Computed values

Task: estimate the DD-PBE0 on HSE06 geometries result for the Ca_Al–Y_Al center in alpha-alumina (space group R-3c) (charge 0, spin 1/2, about C1 symmetry, nucleus: Ca with 6 O at 2.04 to 2.47 Å, part of the defect, 2.47 Å from the atom with the most spin).
Answer: calcium-43 NQCC -6.12 MHz and net unpaired spin inside the atomic Voronoi polyhedron -0.002 electrons